transition-state theory on ωB97M-V//r²SCAN+rVV10 gives the reaction [C6H6N]* + ZrCl4 → Cl* + [C6H6N]ZrCl3 at a full inhibitor layer of aniline (bound by aniline + OH* → C6H6N* + H2O; 4.2 per nm²), less one molecule per cell, on amorphous HfO₂ with 6.7×10¹⁴ OH/cm² (cell footprint 1.19 nm², gas pressure set to 10 Pa) (remark: not checked against measurements; from a constrained structure, not a true saddle; one patch of a glass that a learned potential made; the constraint may raise the top; the products lie above the transition state; with estimated vibrations) a log10 k_fwd (k_fwd in s⁻¹, adsorbed reactant) at 250 °C of -2.0. transition-state theory on ωB97M-V//r²SCAN+rVV10 gives the reaction O-H* + Ni(dmap)2 → O-Ni(dmap)* + Hdmap (Ni(dmap)2 = bis(1-dimethylamino-2-propoxo)nickel) at a full inhibitor layer of (dimethylamino)trimethylsilane (bound by SiMe3(NMe2) + H* → SiC3H9* + C2H7N; 2.8 per nm²), less one molecule per cell, on amorphous SiO₂ with 4.1×10¹⁴ OH/cm² (cell footprint 1.45 nm², gas pressure set to 10 Pa) (remark: not checked against measurements; no saddle was found; one patch of a glass that a learned potential made; the products lie above the transition state; the slab has a lower form; with estimated vibrations) a log10 of the probability of reaction per gas-surface collision at 250 °C of -4.3. transition-state theory on HSE06-D3(BJ)//r²SCAN+rVV10 (no better than guessing on published processes) predicts that the initial uptake of MoOCl4 with no inhibitor on Si(100)-(2×1), with one H on each dimer atom versus amorphous SiO2 with 4.1 OH per nm² (precursor at 10 Pa) (remark: r2SCAN+rVV10 missed its lab check on sticking probabilities; first steps on ideal surfaces, not a film's selectivity; one patch of a glass that a learned potential made; the slab has a lower form; this approach missed its lab check on selectivity; uptake on H-terminated Si is rough) has a log10 of the ratio of the uptake rate on H-terminated Si to that on SiO₂ at 250 °C of -1.9, a log10 of the ratio of the uptake rate on H-terminated Si to that on SiO₂ at 400 °C of -1.1 and a log10 of the ratio of the uptake rate on H-terminated Si to that on SiO₂ at 550 °C of -0.7. r²SCAN+rVV10 gives the reaction HfCl4 → HfCl3* + Cl* at a full inhibitor layer of (dimethylamino)dimethyl(octyl)silane (bound by SiMe2(nOct)(NMe2) → SiC12H28N* + ½ H2; 1.9 per nm²), less one molecule per cell, on bare Ru(0001) slab (1.57 nm² surface unit cell) (remark: not checked against measurements; the inhibitors move aside, over an unknown barrier; the reference layer relaxed to a lower form) a ΔE_r for forming the adsorbed products from the non-interacting reactants of -2.83 eV.